Simulation summary

crystal & case & method & remark & 0 K thermochemical threshold energy [eV] \\
\hline
F⁻ + NbF4(AsH3)⁺ ion-pair channel of gas-phase NbF5(AsH3) under electron impact & - & B2GP-PLYP-D3(BJ)//ωB97X-D3(BJ) & not checked against measurements & 9.29 \\
the gas-phase dissociative electron attachment e⁻ + PH(iPr) → P(iPr)⁻ + H & - & CCSD(T)//ωB97X-D3(BJ) & not checked against measurements & 2.41 \\
O⁻ + TeF3⁺ ion-pair channel of gas-phase TeOF3 under electron impact & - & PBE0-D3(BJ)//ωB97X-D3(BJ) & not checked against measurements & 10.08 \\
gas-phase electron-impact dissociative ionization TiCl2(OH) + e⁻ → Cl⁺ + TiCl(OH) + 2e⁻ & - & r2SCAN-D4//ωB97X-D3(BJ) & not checked against measurements & 17.87 \\
gas-phase dissociative ionization e⁻ + nHexNH2 → NH2CH2CH2CH2CH2 + C2H5⁺ + 2 e⁻ & parent molecule: hexylamine & B2GP-PLYP-D3(BJ)//ωB97X-D3(BJ) & this method's mean absolute error is over its lab check's limit & 11.72 \\
gas-phase ion-pair formation e⁻ + P(OMe) → P⁻ + OCH3⁺ (rearranged) + e⁻ & - & ωB97M-V//ωB97X-D3(BJ) & not checked against measurements & 9.71 \\
dissociative electron capture by gaseous CuCl(PF3) to give Cu(PF3) + Cl⁻ & - & r2SCAN-D4//ωB97X-D3(BJ) & not checked against measurements & 1.49 \\
the gas-phase dissociative electron attachment e⁻ + NbEtCl4 → NbCl4 + C2H5⁻ & - & PBE0-D3(BJ)//ωB97X-D3(BJ) & not checked against measurements & 1.89 \\